DFT results

formula & space group & system & theory & remark & ¹⁷⁷Hf Fermi contact hyperfine interaction [MHz] & ¹⁷⁷Hf dipolar HFC A$_{dip}$ (A∥ = A$_{iso}$ + 2A_dip) [MHz] \\
\hline
monoclinic HfO2 & P21/c & C on O's site next to Sn on Hf's site, charge -1, spin 1/2, on the O site with 4 Hf at a mean 2.20 Å, about C1 symmetry, nucleus: Hf with 6 O at 2.05 to 2.28 Å and 1 C at 2.31 Å, 2.31 Å from the atom with the most spin & PBEsol on HSE06 geometries & this charge is never the stable one; the isotropic part lacks core polarization & 86.7 & 14.1 \\
HfZrO4 & Pc & F on O's site next to F on O's site, polar orthorhombic phase, Hf and Zr in alternate (001) planes, charge -1, spin 1/2, on the O site with 1 Hf and 2 Zr at a mean 2.11 Å and the O site with 1 Hf and 2 Zr at a mean 2.11 Å, about C1 symmetry, nucleus: Hf with 7 O at 2.04 to 2.23 Å, 3.5 Å from the atom with the most spin & PBEsol on HSE06 geometries & hardly checked against measurements for such a metal; this charge is never the stable one; the isotropic part lacks core polarization & -6.25 & 2.82 \\
HfSiO$_4$ (hafnium orthosilicate) & I4$_1$/amd & Si$_{Hf}$-V$_{Hf}$, charge -1, spin 1/2, about C1 symmetry, nucleus: Hf with 8 O at 2.10 to 2.26 Å, 4.55 Å from the atom with the most spin & r2SCAN on HSE06 geometries & the isotropic part lacks core polarization & -1.28 & -0.05 \\